Computed values

Task: estimate the harmonic transition-state theory on RPBE//rev-vdW-DF2 result for the reaction CH3CH(CH3)OH* → CH3CH(CH2)OH* + H* on Mo(110) precovered with 8.0 Cl per nm² (1.12 nm² cell) (remark: the barrier may be too high, as the path starts above the reactants' lowest state; the layer rearranges into a higher form than its reference, and a lower one may exist; may be too fast, as any rise to the separated fragments isn't counted).
Answer: log10 of the reactive sticking probability at 300 °C, assuming no blocking by the layer -29.0

Task: estimate the harmonic transition-state theory on RPBE//rev-vdW-DF2 result for *Ru(CH2CHCHCH2)(CO)3 → *Ru(CH2CHCHCH)(CO)3 + *H on NH*-precovered Ru(0001), 7.5 NH* nm⁻² (surface cell area 1.59 nm²) (remark: the layer has a lower arrangement that the search missed; may be too fast, as any rise to the separated fragments isn't counted).
Answer: log10 of the reactive sticking probability at 300 °C, assuming no blocking by the layer -14.9

Q: What does harmonic transition-state theory on RPBE//rev-vdW-DF2 give for *O3 → *O2 + *O on Ir(211) predosed with oxygen to 9.1 atoms nm⁻² (surface cell area 1.09 nm²) (remark: the layer has a lower arrangement that the search missed; the layer rearranges into a higher form than its reference, and a lower one may exist; the search may have missed a lower arrangement of the layer; any barrier to entering the layer is left out; no saddle, as the path falls straight to the products)?
A: The log10 of the reactive sticking probability at 300 °C, assuming no blocking by the layer is -6.1.

Task: estimate the harmonic transition-state theory on RPBE//rev-vdW-DF2 result for the reaction Rh(acac)3* → Rh(CH3C(O)CHC(CH2)O)(acac)2* + H* on Rh(211) precovered with 10.1 H per nm² (1.78 nm² cell, acac: acetylacetonate) (remark: any barrier to entering the layer is left out; may be too fast, as any rise to the separated fragments isn't counted).
Answer: log10 of the reactive sticking probability at 300 °C, assuming no blocking by the layer -22.8